First-principles data

r²SCAN+rVV10 gives the cubic perovskite SZO (1 1 0) surface a valence band maximum below the vacuum level of 6.07 eV. DFT (r2SCAN) predicts that Hg15Cd16RhO16Se16 (space group P1) has a modulus of rigidity of 13 GPa and a tensile modulus of 37 GPa. hybrid DFT (HSE06) predicts that HgS2 (space group Pbca) has a net magnetic moment μ of 0.00 Bohr magnetons per atom. DFT (r2SCAN) gives the Ga9As8N (0 0 1) surface (space group P1) a γ_surf of 0.85 J/m^2. r²SCAN+rVV10 gives the fcc rubidium (1 1 1) surface a work function φ of 2.32 eV. Experimentally, Rb (Im-3m) has a work function of 2.18 eV. hybrid DFT (HSE06) gives zinc blende gallium(III) phosphide (space group F-43m) a calculated direct band gap of 2.86 eV. In the lab, it shows a smallest direct gap of 2.78 eV (zincblende, 300 K, at zone centre). DFT (r2SCAN) gives ScW(PO4)3 (space group R-3) a Wulff-shape surface energy Σγ_hkl A_hkl/ΣA_hkl of 0.82 J/m^2, a fraction of the Wulff shape covered by the predominant {hkl} family of 57 %, a degree of flatness of the equilibrium particle shape of 1, an elongation of the equilibrium crystal shape of 1.25, a Wadell sphericity of the Wulff polyhedron of 0.91 and a ΔEf (5 nm particle) of -2.510 eV/atom. the study of a defect (r²SCAN, against HSE06's band edges, with one trapped carrier's self-interaction removed) predicts that Li on Zn's site in ZnInGaO4 (space group R3m) has a defect formation energy (DFE) with EF at the center of the band gap, under defect-favoring growth conditions of 1.44 eV.